First-principles data

Within HSE03, Ag4TiMg in Cmmm is found to have a density of states N(E) averaged over approximately EF ± 0.4 eV of 0.385 states/eV per atom.